Sc4SiTe2 (I4/mcm); DFT-PBE; density 4.77 g/cm³; energy above competing phases 83 meV/atom; cohesive energy 4.58 eV/atom; states at Fermi level 1.12 per eV per atom
Zr5Sn3C (P6_3/mcm); DFT-r2SCAN; density 7.51 g/cm³; energy above competing phases -21 meV/atom; cohesive energy 5.86 eV/atom; states at Fermi level 0.64 per eV per atom
vivianite (Fe3(PO4)2·8H2O); r²SCAN+U+rVV10; density 2.79 g/cm³; energy above competing phases -2 meV/atom [experiment: density 2.68 g/cm³ (vivianite, measured specific gravity)]
Tl3Mn4F13 (I4/mmm); DFT-r2SCAN; density 6.45 g/cm³; cohesive energy 4.09 eV/atom; states at Fermi level 0.075 per eV per atom
melilite-type La2Be2GeO7, spin-paired calculation; r²SCAN+U; density 5.45 g/cm³
CrO(SeO4) (C2/c); r²SCAN+rVV10; density 4.10 g/cm³; energy above competing phases 39 meV/atom; cohesive energy 4.22 eV/atom; states at Fermi level 0.06 per eV per atom
AlVO4 (P21/c); DFT-r2SCAN; density 2.40 g/cm³; energy above competing phases 35 meV/atom; cohesive energy 6.09 eV/atom
NiVSiO5 (Cc); r²SCAN+U; density 4.09 g/cm³
MnV(BO3)2 (P-1); r²SCAN+U; density 3.97 g/cm³
LuYBr3 (C2/m); r²SCAN+rVV10; density 5.77 g/cm³; energy above competing phases 12 meV/atom; cohesive energy 4.38 eV/atom
CaMgSn3S8 (R3m); DFT-r2SCAN; density 3.57 g/cm³; cohesive energy 3.77 eV/atom
HoRuGe (Pnma); DFT-PBE; density 10.03 g/cm³; energy above competing phases -25 meV/atom; states at Fermi level 0.80 per eV per atom
BaFeO2F (P4/mmm); DFT-PBE; density 6.07 g/cm³; energy above competing phases 203 meV/atom; cohesive energy 5.10 eV/atom; states at Fermi level 0.22 per eV per atom
Li7Ni2N3 (P6/mmm); DFT-r2SCAN; density 2.67 g/cm³; cohesive energy 3.31 eV/atom
aluminum orthoborate (AlBO3) (C2/c); DFT-r2SCAN; density 3.81 g/cm³; energy above competing phases 50 meV/atom; cohesive energy 6.57 eV/atom
Nb3As7 (Im-3m); DFT-r2SCAN; density 7.06 g/cm³; energy above competing phases 329 meV/atom; cohesive energy 4.16 eV/atom; states at Fermi level 0.99 per eV per atom
alpha-iron(II) sulfate (Cmcm); r²SCAN+U; density 3.61 g/cm³ [experiment: density 3.65 g/cm³ (α, CrVO4 type, powder, X-ray density)]
K5I4Br (R-3m); r²SCAN+rVV10; density 3.15 g/cm³; energy above competing phases 3 meV/atom; cohesive energy 2.94 eV/atom
TlSe-type thallium indium ditelluride (I4/mcm); DFT-PBEsol; density 7.57 g/cm³
ZrFe2Si2 (I4/mmm); DFT-r2SCAN; density 6.03 g/cm³; energy above competing phases -22 meV/atom; cohesive energy 5.43 eV/atom; states at Fermi level 0.26 per eV per atom
CeIr2Si (I41/amd); DFT-PBE; density 12.41 g/cm³; energy above competing phases -45 meV/atom; cohesive energy 6.88 eV/atom; states at Fermi level 1.01 per eV per atom
CaRu3B2 (P6/mmm); DFT-r2SCAN; density 7.65 g/cm³; energy above competing phases 59 meV/atom; cohesive energy 5.84 eV/atom; states at Fermi level 0.69 per eV per atom
LaFeSn2 (P4/nmm); DFT-r2SCAN; density 6.90 g/cm³; energy above competing phases 203 meV/atom; cohesive energy 4.12 eV/atom; states at Fermi level 0.82 per eV per atom
Ag5Zn2Fe3O10 (C2/m); DFT-r2SCAN; density 6.78 g/cm³; cohesive energy 4.01 eV/atom
Ba2CrTaO6 (Fm-3m); r²SCAN+U; density 7.66 g/cm³; energy above competing phases -69 meV/atom
Cs2KMnO4 (Cmc2_1); r²SCAN+U; density 3.91 g/cm³; energy above competing phases 40 meV/atom
Sr2CoFeO6 (I4/mmm); r²SCAN+U; density 5.62 g/cm³; states at Fermi level 0.12 per eV per atom
TaCo2B4 (P-4m2); DFT-r2SCAN; density 9.71 g/cm³; cohesive energy 6.48 eV/atom; states at Fermi level 0.28 per eV per atom
K2TlBi (Fm-3m); DFT-r2SCAN; density 5.58 g/cm³; cohesive energy 1.85 eV/atom
lithium monoboride (LiB) (P6_3/mmc); DFT-r2SCAN; density 1.36 g/cm³; cohesive energy 4.10 eV/atom; states at Fermi level 0.17 per eV per atom
RbLi2ScF6 (R3m); DFT-r2SCAN; density 2.94 g/cm³; energy above competing phases 77 meV/atom; cohesive energy 4.85 eV/atom
sodium chromite (NaCrO2) (I-4); DFT-r2SCAN; density 3.57 g/cm³; energy above competing phases 354 meV/atom; cohesive energy 4.49 eV/atom